DFT-r2SCAN run on orthorhombic NaS4SiSr4 in Pban, No. 50, neutral V_S, μ_S at the S-rich limit finished: energy of formation = 5.04 eV
DFT-r2SCAN run on fresnoite-type Ba2Ge2O8Ti in P4bm, No. 100, neutral V_O, μ_O at the O-rich limit finished: energy of formation = 3.24 eV
r2SCAN+U run on orthorhombic O4SiV2 in Pnma, No. 62, neutral v_V, μ_V at the V-rich limit finished: energy of formation = 1.25 eV
DFT-r2SCAN run on monoclinic Ga4Gd12O23 in Pm, No. 6, neutral V_Ga, μ_Ga at the Ga-rich limit finished: energy of formation = 2.53 eV
DFT-r2SCAN run on rhombohedral Be8C3Li2N2 in R-3m, No. 166, neutral V_N, μ_N at the N-rich limit finished: energy of formation = 5.58 eV
DFT-r2SCAN run on triclinic As8Au2CuLa4 in P1, No. 1, neutral V_Cu, μ_Cu at the Cu-rich limit finished: energy of formation = 0.64 eV
DFT-r2SCAN run on hexagonal HoIrSb in P-62m, No. 189, neutral V_Ho, μ_Ho at the Ho-rich limit finished: energy of formation = 3.26 eV
DFT-r2SCAN run on orthorhombic O2Si in Ibam, No. 72, neutral V_O, μ_O at the O-rich limit finished: energy of formation = 5.61 eV
DFT-r2SCAN run on Ag2MgSiSe3S in Cm, neutral Ag vacancy, Ag-rich finished: energy of formation = 0.57 eV
DFT-r2SCAN run on rhombohedral RhTe6Zr2 in R-3m, No. 166, neutral V_Zr, μ_Zr at the Zr-rich limit finished: energy of formation = 4.80 eV
DFT-r2SCAN run on TiVO3 in R-3, neutral O vacancy, O-rich finished: energy of formation = 6.17 eV
DFT-r2SCAN run on orthorhombic CaMgO2 in Pmmn, No. 59, neutral V_O, μ_O at the O-rich limit finished: energy of formation = 7.10 eV
DFT-r2SCAN run on Mg3FePt12 in P4/mmm, neutral Mg vacancy, Mg-rich finished: energy of formation = 3.23 eV
DFT-r2SCAN run on Mo15Se19 in P63/m, neutral Se vacancy, Se-rich finished: energy of formation = 2.46 eV
DFT-r2SCAN run on cubic O7Pm2Ti2 in Fd-3m, No. 227, neutral V_O, μ_O at the O-rich limit finished: energy of formation = 5.99 eV
DFT-r2SCAN run on tetragonal Co8Ga4GeSc18Si in P4/mmm, No. 123, neutral V_Sc, μ_Sc at the Sc-rich limit finished: energy of formation = 0.36 eV
DFT-r2SCAN run on rhombohedral GdSe2Tl in R-3m, No. 166, neutral V_Se, μ_Se at the Se-rich limit finished: energy of formation = 4.31 eV
r2SCANh run on cubic Al2CoO4 in Fd-3m, No. 227, neutral V_O, μ_O at the O-rich limit finished: energy of formation = 6.59 eV
r2SCAN+rVV10 run on monoclinic Cu2SeSnTe3Zn in Cm, No. 8, neutral V_Se, μ_Se at the Se-rich limit finished: energy of formation = 2.27 eV
DFT-r2SCAN run on rhombohedral Al6MgO16TiZn4 in R-3m, No. 166, neutral V_O, μ_O at the O-rich limit finished: energy of formation = 5.89 eV
r2SCAN+rVV10 run on orthorhombic In2Se3 in Fddd, No. 70, neutral V_In, μ_In at the In-rich limit finished: energy of formation = 3.43 eV
DFT-r2SCAN run on orthorhombic O14RhRu3Tl4 in Pmna, No. 53, neutral V_O, μ_O at the O-rich limit finished: energy of formation = 0.54 eV
DFT-r2SCAN run on tetragonal NiO4Sr2 in I4/mmm, No. 139, neutral V_O, μ_O at the O-rich limit finished: energy of formation = 0.21 eV
r2SCAN+rVV10 run on Cd6Te5S in P3m1, neutral Cd vacancy, Cd-rich finished: energy of formation = 2.48 eV
r2SCAN+rVV10 run on tetragonal GaIn2LiSb2Te2 in P-4m2, No. 115, neutral V_Li, μ_Li at the Li-rich limit finished: energy of formation = 2.42 eV
r2SCAN+rVV10 run on hexagonal AsCdLuSe in P6_3mc, No. 186, neutral V_Se, μ_Se at the Se-rich limit finished: energy of formation = 3.81 eV
DFT-r2SCAN run on Y2CoOs3Si4 in P42/nnm, neutral Co vacancy, Co-rich finished: energy of formation = 1.76 eV
DFT-r2SCAN run on monoclinic Cu2In2Li2NaS10Tl3 in C2, No. 5, neutral V_Cu, μ_Cu at the Cu-rich limit finished: energy of formation = 1.21 eV
r2SCAN+rVV10 run on monoclinic Bi3SbTe6 in P2_1/m, No. 11, neutral V_Bi, μ_Bi at the Bi-rich limit finished: energy of formation = 1.82 eV
r2SCAN+rVV10 run on trigonal As2Ca8Ga2Se7 in P-3m1, No. 164, neutral V_Se, μ_Se at the Se-rich limit finished: energy of formation = 5.13 eV
r2SCAN+rVV10 run on Sr4GeTe2 in Pbam, neutral Te vacancy, Te-rich finished: energy of formation = 4.58 eV
DFT-r2SCAN run on monoclinic As2HfO7 in P2_1, No. 4, neutral V_O, μ_O at the O-rich limit finished: energy of formation = 2.49 eV